## Ag2AlSr6 (Fmmm, no. 69)
r²SCAN results
electric field gradient Vzz at Ag: 0.57 ×10²¹ V/m²
η of the EFG at Ag: 0.58
electric field gradient Vzz at Al: -0.29 ×10²¹ V/m²
η of the EFG at Al: 0.05
Al NQCC (absolute value): 1.02 MHz
highest Al NQR frequency: 0.307 MHz

## AlMnPdRh (I-4m2, no. 119)
r²SCAN results
electric field gradient Vzz at Pd: 3.85 ×10²¹ V/m²
η of the EFG at Pd: 0.00
Pd NQCC (absolute value): 61.4 MHz
highest Pd NQR frequency: 18.4 MHz
electric field gradient Vzz at Al: -0.24 ×10²¹ V/m²
η of the EFG at Al: 0.00

## CaLa3Rh (Pm-3m, no. 221)
r²SCAN results
electric field gradient Vzz at Ca: 0.00 ×10²¹ V/m²
electric field gradient Vzz at La: -3.56 ×10²¹ V/m²
η of the EFG at La: 0.00
La NQCC (absolute value): 17.7 MHz
highest La NQR frequency: 3.80 MHz
electric field gradient Vzz at Rh: 0.00 ×10²¹ V/m²

## FeGe2In3Sc3 (P-62m, no. 189)
r²SCAN results
electric field gradient Vzz at Sc: -0.91 ×10²¹ V/m²
η of the EFG at Sc: 0.63
Sc NQCC (absolute value): 4.86 MHz
highest Sc NQR frequency: 0.998 MHz
electric field gradient Vzz at Fe: 1.77 ×10²¹ V/m²
η of the EFG at Fe: 0.16

## C10Eu (Im-3, no. 204)
r²SCAN results
electric field gradient Vzz at Eu: -5.59 ×10²¹ V/m²
η of the EFG at Eu: 0.65
Eu NQCC (absolute value): 122 MHz
highest Eu NQR frequency: 34.3 MHz

## Br5CsIn2Zn (I4/mcm, no. 140)
r2SCAN+rVV10 results
electric field gradient Vzz at Cs: -1.11 ×10²¹ V/m²
η of the EFG at Cs: 0.00
Cs NQCC (absolute value): 0.092 MHz
highest Cs NQR frequency: 0.020 MHz
electric field gradient Vzz at Zn: -1.47 ×10²¹ V/m²
η of the EFG at Zn: 0.00

## C17H13NO3 (P-1)
r2SCAN+rVV10 results
electric field gradient Vzz at N: -7.25 ×10²¹ V/m²
η of the EFG at N: 0.08
N NQCC (absolute value): 3.58 MHz
highest N NQR frequency: 2.76 MHz

## BaFeLi3N3 (R-3, no. 148)
r²SCAN results
electric field gradient Vzz at Li: 0.141 ×10²¹ V/m²
η of the EFG at Li: 0.88
Li NQCC (absolute value): 0.136 MHz
highest Li NQR frequency: 0.076 MHz
electric field gradient Vzz at Ba: -15.0 ×10²¹ V/m²
η of the EFG at Ba: 0.00

## As2K4MnS8 (P2/c, no. 13)
r2SCAN+rVV10 results
electric field gradient Vzz at Mn: 2.46 ×10²¹ V/m²
η of the EFG at Mn: 0.97
Mn NQCC (absolute value): 19.6 MHz
highest Mn NQR frequency: 5.21 MHz

## CrMnPt6 (P4/mmm, no. 123)
r²SCAN results
electric field gradient Vzz at Mn: 0.22 ×10²¹ V/m²
η of the EFG at Mn: 0.00
Mn NQCC (absolute value): 1.78 MHz
highest Mn NQR frequency: 0.534 MHz

## CeF8Li2Mo (P-1, no. 2)
r2SCAN+U results
electric field gradient Vzz at Li: 0.118 ×10²¹ V/m²
η of the EFG at Li: 0.19
Li NQCC (absolute value): 0.114 MHz
highest Li NQR frequency: 0.057 MHz
electric field gradient Vzz at Mo: -5.31 ×10²¹ V/m²
η of the EFG at Mo: 0.95

## Ga2LaRh3 (P6/mmm, no. 191)
r²SCAN results
electric field gradient Vzz at Ga: -8.21 ×10²¹ V/m²
η of the EFG at Ga: 0.00
Ga NQCC (absolute value): 33.9 MHz
highest Ga NQR frequency: 17.0 MHz